crystal; system; theory; magnetic moment within the Mo's atomic spheres (at 14.66 fs) [μB]; magnetic moment within the Mo's atomic spheres (at 27.67 fs) [μB]; magnetic moment within the Mo's atomic spheres (at 45.41 fs) [μB]; magnetic moment within the Mo's atomic spheres (at 65.81 fs) [μB]; magnetic moment within the Mo's atomic spheres (at 85.69 fs) [μB]; magnetic moment within the Mo's atomic spheres (at 115.42 fs) [μB]
(100)-oriented molybdenum with 5.1 × 10¹⁴ sulfur atoms/cm² added to its bare surface; recoil ejection of Mo from the surface, kick along the outward normal to the Mo atom, which has 9 Mo-Mo and 2 Mo-S bonds to the surface and lies 1.06 Å below the highest atom, 0.79 nm² cell at 0 K, one trajectory after a recoil of 7.681 eV; r²SCAN molecular dynamics; 0.00; 2.29; 3.27; 3.78; 3.96; 4.14